DFT results

Task: estimate the r²SCAN result for Sc3SbSe2 in C2/c.
Answer: EFG Vzz (Sb) 1.30 ×10²¹ V/m², asymmetry parameter η of the Sb EFG tensor 0.04, Sb quadrupolar coupling constant CQ (absolute value) 17.1 MHz and Sb NQR frequency ν_NQR (highest line) 5.14 MHz

Task: estimate the r²SCAN result for the Sr-Rh-Sn-Bi compound SrRh2SnBi in P4/nmm.
Answer: EFG Vzz (Bi) -10.7 ×10²¹ V/m², asymmetry parameter η of the Bi EFG tensor 0.00, Bi quadrupolar coupling constant CQ (absolute value) 109 MHz and Bi NQR frequency ν_NQR (highest line) 18.1 MHz

Task: estimate the r²SCAN result for Ba4LaPt3O12 in C2/m.
Answer: EFG Vzz (La) -6.90 ×10²¹ V/m², asymmetry parameter η of the La EFG tensor 0.08, La quadrupolar coupling constant CQ (absolute value) 34.4 MHz and La NQR frequency ν_NQR (highest line) 7.36 MHz

Q: What does r2SCAN+U give for the strontium magnesium manganese oxide Sr8MgMn6O20 in P1?
A: The EFG Vzz (Mg) is -2.44 ×10²¹ V/m², the asymmetry parameter η of the Mg EFG tensor is 0.88, the Mg quadrupolar coupling constant CQ (absolute value) is 11.7 MHz and the Mg NQR frequency ν_NQR (highest line) is 3.17 MHz.

Task: estimate the r2SCAN+U+rVV10 result for Ag2CoBr4 in I-42m.
Answer: EFG Vzz (Ag) 4.75 ×10²¹ V/m², asymmetry parameter η of the Ag EFG tensor 0.73, EFG Vzz (Co) 2.40 ×10²¹ V/m², asymmetry parameter η of the Co EFG tensor 0.00, Co quadrupolar coupling constant CQ (absolute value) 24.3 MHz and Co NQR frequency ν_NQR (highest line) 5.21 MHz

Task: estimate the r2SCAN+rVV10 result for the yttrium silver copper telluride YAgCuTe3 in P2_1/m.
Answer: EFG Vzz (Ag) -0.87 ×10²¹ V/m², asymmetry parameter η of the Ag EFG tensor 0.60, EFG Vzz (Y) 2.86 ×10²¹ V/m², asymmetry parameter η of the Y EFG tensor 0.80, EFG Vzz (Cu) 1.08 ×10²¹ V/m² and asymmetry parameter η of the Cu EFG tensor 0.50

Q: What does r²SCAN give for O6PbSbTa in P-31c?
A: The EFG Vzz (Pb) is -5.11 ×10²¹ V/m², the asymmetry parameter η of the Pb EFG tensor is 0.00, the EFG Vzz (Ta) is 11.4 ×10²¹ V/m², the asymmetry parameter η of the Ta EFG tensor is 0.00, the Ta quadrupolar coupling constant CQ (absolute value) is 877 MHz and the Ta NQR frequency ν_NQR (highest line) is 188 MHz.

Q: What does r²SCAN give for CPV2 MAX phase?
A: The EFG Vzz (P) is -3.34 ×10²¹ V/m² and the asymmetry parameter η of the P EFG tensor is 0.00.